Computed values

When p-type carriers in orthorhombic PbSO$_4$ (space group Pnma) is calculated with r2SCAN + spin-orbit coupling, the thermoelectric power at room temperature and a carrier density of 1e+18 cm⁻³ is 708 μV K⁻¹, the thermoelectric power at room temperature and a carrier density of 1e+19 cm⁻³ is 510 μV K⁻¹, the thermoelectric power at room temperature and a carrier density of 1e+20 cm⁻³ is 314 μV K⁻¹ and the thermoelectric power at room temperature and a carrier density of 1e+21 cm⁻³ is 134 μV K⁻¹.